Computed values

Task: estimate the r²SCAN result for an O atom (bonded to 3 In and 1 Ga; 3.54 Å from the defect) at interstitial H (charge -1; as H on metal; nearest metals In at 1.9 Å, In at 1.9 Å, Ga at 2.6 Å, In at 3.2 Å and Ga at 3.3 Å) in amorphous In-Ga mixed oxide with a molar In-to-Ga ratio of 2:1 (remark: such values missed their lab check; a learned potential made the glass; usually not the lowest form at this charge; includes a lasting rearrangement of the glass).
Answer: ¹⁷O NMR quadrupolar coupling parameter C_Q -2.57 MHz and EFG asymmetry parameter η 0.50

Task: estimate the HSE06 on r²SCAN geometries result for an O atom (bonded to 3 Ga at 1.85 to 1.97 Å) (the higher in coupling of 2 such) in amorphous Ga-Zn mixed oxide with a molar Ga-to-Zn ratio of 2:1 (pristine, quenched model 3) (remark: such values missed their lab check; a learned potential made the glass).
Answer: ¹⁷O NMR quadrupolar coupling parameter C_Q 5.45 MHz